Relaxed structures from a DFT study of Li on Zn's site next to Na on Zn's site in ZnO (P63mc)

They can include metastable forms and reference structures, such as a clean host or a free molecule. Learned potentials proposed many of the starting structures, and made any amorphous part.

A periodic cell (LiNaO150Zn148, charge -2), relaxed in HSEsol:
300
Lattice="16.0773 0 0 -8.0386 13.9233 0 0 0 15.5023" pbc="T T T"
Zn 9.646 1.859 0.003
Zn -3.221 7.428 0
Zn 6.435 7.428 0
Zn 1.607 10.212 0.001
Li -6.432 12.987 0.027
O -0.043 1.884 1.99
O 3.257 1.884 1.99
O 6.448 1.861 1.963
O 9.646 1.859 1.969
O 12.844 1.861 1.963
O 8.041 4.641 1.964
O 11.25 4.642 1.964
O -1.618 4.653 1.963
O 1.607 4.652 1.958
O 4.832 4.653 1.963
O -3.216 7.42 1.968
O -0.001 7.429 1.966
O 3.215 7.429 1.966
O 6.43 7.42 1.968
O 9.646 7.417 1.962
O -4.815 10.188 1.957
O -1.601 10.206 1.962
O 1.607 10.21 1.968
O 4.816 10.206 1.962
O 8.029 10.188 1.958
O -6.432 12.952 2.006
O -3.199 12.993 1.958
O 0.007 12.994 1.966
O 3.207 12.994 1.966
O 6.413 12.993 1.958
Zn 1.607 0.898 2.407
Zn -4.836 12.07 2.532
Zn 8.05 12.07 2.532
Zn 4.829 0.923 2.566
Zn 8.04 0.925 2.581
Zn 11.251 0.925 2.581
Zn 14.462 0.923 2.566
Zn -0.001 3.719 2.572
Zn 3.216 3.719 2.572
Zn 6.429 3.712 2.575
Zn 9.646 3.714 2.582
Zn 12.863 3.712 2.575
Zn -1.608 6.5 2.581
Zn 1.607 6.498 2.576
Zn 4.822 6.5 2.581
Zn 8.039 6.498 2.58
Zn 11.252 6.498 2.58
Zn -3.215 9.282 2.572
Zn -0.001 9.283 2.583
Zn 3.215 9.283 2.583
Zn 6.429 9.282 2.572
Zn 9.646 9.287 2.559
Zn -1.609 12.066 2.568
Zn 1.607 12.065 2.585
Zn 4.824 12.066 2.568
O 1.607 0.937 4.466
O 4.837 0.928 4.539
O 8.043 0.927 4.548
O 11.248 0.927 4.548
O 14.455 0.928 4.539
O -0.004 3.728 4.543
O 3.218 3.728 4.543
O 6.435 3.716 4.543
O 12.856 3.716 4.543
O -1.608 6.5 4.548
O 1.607 6.506 4.543
O 4.822 6.5 4.548
O 8.038 6.495 4.548
O 11.253 6.495 4.548
O -3.208 9.275 4.541
O 6.422 9.275 4.541
O 9.646 9.272 4.532
O -4.807 12.054 4.527
O -1.595 12.061 4.538
O 4.81 12.061 4.538
O 8.021 12.054 4.527
O 9.646 3.713 4.55
O 0.002 9.281 4.55
O 3.212 9.281 4.55
O 1.607 12.064 4.552
Zn 0.016 1.846 5.103
Zn 3.199 1.846 5.103
Zn -4.825 10.21 5.138
Zn 8.039 10.21 5.138
Zn -6.432 13.008 5.067
Zn -3.215 12.991 5.133
Zn 6.429 12.991 5.133
Zn 6.43 1.858 5.157
Zn 9.646 1.856 5.169
Zn 12.861 1.858 5.157
Zn -1.61 4.64 5.16
Zn 1.607 4.643 5.152
Zn 4.825 4.64 5.16
Zn 8.038 4.641 5.168
Zn 11.254 4.641 5.168
Zn -3.216 7.425 5.165
Zn 0 7.425 5.168
Zn 3.215 7.425 5.168
Zn 6.431 7.425 5.165
Zn 9.646 7.427 5.162
Zn -1.61 10.211 5.162
Zn 1.607 10.21 5.17
Zn 4.824 10.211 5.162
Zn -0.002 12.994 5.166
Zn 3.216 12.994 5.166
O 0 1.856 7.081
O 3.215 1.856 7.081
O 6.437 1.86 7.121
O 9.646 1.856 7.133
O 12.855 1.861 7.121
O -1.614 4.644 7.123
O 1.607 4.648 7.114
O 4.828 4.644 7.123
O 8.039 4.641 7.133
O 11.252 4.641 7.133
O -3.216 7.424 7.13
O 0 7.426 7.133
O 3.214 7.426 7.133
O 6.43 7.424 7.13
O 9.646 7.422 7.128
O -4.823 10.199 7.104
O -1.607 10.209 7.128
O 1.607 10.209 7.136
O 4.821 10.209 7.128
O 8.038 10.199 7.104
O -6.432 12.997 7.057
O -3.206 12.993 7.098
O 0.001 12.994 7.131
O 3.213 12.994 7.131
O 6.42 12.993 7.098
Zn 1.607 0.922 7.708
Zn 4.814 0.927 7.715
Zn 14.477 0.927 7.715
Zn 0.002 3.703 7.721
Zn 3.212 3.703 7.721
Zn -3.221 9.286 7.745
Zn 6.435 9.286 7.745
Zn 9.646 9.287 7.74
Zn -4.83 12.071 7.692
Zn -1.615 12.069 7.748
Zn 4.83 12.069 7.748
Zn 8.044 12.071 7.692
Zn 8.034 0.928 7.751
Zn 11.257 0.928 7.751
Zn 6.427 3.71 7.752
Zn 9.646 3.712 7.755
Zn 12.864 3.71 7.752
Zn -1.608 6.494 7.753
Zn 1.607 6.492 7.755
Zn 4.822 6.494 7.753
Zn 8.038 6.499 7.752
Zn 11.254 6.499 7.752
Zn -0.004 9.282 7.755
Zn 3.218 9.282 7.755
Zn 1.607 12.068 7.755
O -4.807 12.058 9.643
O 8.022 12.058 9.643
O 1.607 0.926 9.666
O 4.832 0.919 9.668
O 8.039 0.927 9.712
O 11.252 0.927 9.712
O 14.46 0.919 9.668
O 0.001 3.723 9.675
O 3.213 3.723 9.675
O 6.429 3.711 9.713
O 9.646 3.713 9.717
O 12.862 3.711 9.713
O -1.609 6.498 9.714
O 1.607 6.499 9.717
O 4.823 6.498 9.714
O 8.039 6.497 9.715
O 11.252 6.497 9.715
O -3.215 9.281 9.705
O -0.002 9.282 9.718
O 3.216 9.282 9.718
O 6.429 9.281 9.705
O 9.646 9.285 9.7
O -1.607 12.065 9.709
O 1.607 12.067 9.718
O 4.821 12.065 9.709
Zn 6.414 1.847 10.333
Zn 12.878 1.847 10.333
Zn 0.001 1.851 10.324
Zn 3.213 1.851 10.324
Zn 9.646 1.854 10.336
Zn -1.595 4.631 10.336
Zn 1.607 4.626 10.33
Zn 4.81 4.631 10.336
Zn 8.033 4.64 10.339
Zn 11.258 4.64 10.339
Zn -3.216 7.43 10.336
Zn -0.002 7.422 10.339
Zn 3.216 7.422 10.339
Zn 6.431 7.43 10.336
Zn 9.646 7.437 10.336
Zn -4.828 10.232 10.331
Zn -1.616 10.213 10.337
Zn 1.607 10.21 10.337
Zn 4.83 10.213 10.337
Zn 8.042 10.232 10.331
Zn -6.432 12.981 10.296
Zn -3.236 12.997 10.324
Zn -0.007 12.995 10.338
Zn 3.221 12.995 10.338
Zn 6.45 12.997 10.324
O -0.157 1.943 12.22
O 3.371 1.943 12.22
O -6.432 12.78 12.177
O 6.469 1.857 12.29
O 9.646 1.856 12.298
O 12.823 1.857 12.29
O 1.607 4.65 12.293
O 8.04 4.643 12.3
O 11.251 4.643 12.3
O -1.627 4.673 12.293
O 4.841 4.673 12.293
O -3.215 7.426 12.297
O 0.002 7.433 12.303
O 3.212 7.433 12.303
O 6.43 7.426 12.297
O 9.646 7.422 12.296
O -4.805 10.173 12.279
O -1.603 10.21 12.3
O 1.607 10.21 12.301
O 4.817 10.21 12.3
O 8.019 10.173 12.279
O -3.214 12.99 12.28
O 0.001 12.987 12.301
O 3.213 12.987 12.301
O 6.428 12.99 12.28
Zn 4.827 0.931 12.906
Zn 8.045 0.921 12.922
Zn 11.247 0.921 12.922
Zn 14.464 0.931 12.906
Zn -0.012 3.706 12.91
Zn 3.226 3.706 12.91
Zn 6.421 3.706 12.908
Zn 9.646 3.711 12.916
Zn 12.87 3.706 12.908
Zn -1.609 6.508 12.923
Zn 1.607 6.491 12.92
Zn 4.824 6.508 12.923
Zn 8.038 6.501 12.915
Zn 11.254 6.501 12.915
Zn -3.215 9.283 12.926
Zn -0.002 9.286 12.923
Zn 3.216 9.286 12.923
Zn 6.429 9.283 12.926
Zn 9.646 9.299 12.906
Zn -4.849 12.058 12.944
Zn -1.626 12.073 12.922
Zn 1.607 12.065 12.923
Zn 4.841 12.073 12.922
Zn 8.063 12.058 12.944
Na 1.607 0.878 12.98
O 4.846 0.935 14.876
O 8.047 0.928 14.887
O 11.244 0.928 14.887
O 14.446 0.935 14.876
O -0.013 3.726 14.879
O 3.227 3.726 14.879
O 6.437 3.716 14.878
O 9.646 3.713 14.883
O 12.855 3.716 14.878
O -1.611 6.503 14.889
O 1.607 6.498 14.887
O 4.825 6.503 14.889
O 8.039 6.494 14.882
O 11.253 6.494 14.882
O -3.213 9.272 14.888
O -0.001 9.284 14.888
O 3.215 9.284 14.888
O 6.427 9.272 14.888
O 9.646 9.269 14.874
O -4.804 12.049 14.87
O 8.018 12.049 14.87
O -1.604 12.072 14.885
O 1.607 12.067 14.888
O 4.818 12.072 14.885
O 1.607 0.909 15.161
Zn 0.018 1.832 15.491
Zn 3.196 1.832 15.491
Zn 6.429 1.856 15.495
Zn 12.862 1.856 15.495
Zn -1.609 4.638 15.495
Zn 1.607 4.62 15.486
Zn 4.823 4.638 15.495
Zn 8.038 4.641 15.498
Zn 11.254 4.641 15.498
Zn -0.001 7.425 15.5
Zn 3.215 7.425 15.5
Zn 9.646 7.432 15.495
Zn -4.837 10.246 15.482
Zn -1.62 10.22 15.494
Zn 4.834 10.22 15.494
Zn 8.051 10.246 15.482
Zn -3.265 12.996 15.479
Zn -0.007 12.995 15.5
Zn 3.221 12.995 15.5
Zn 6.479 12.996 15.479
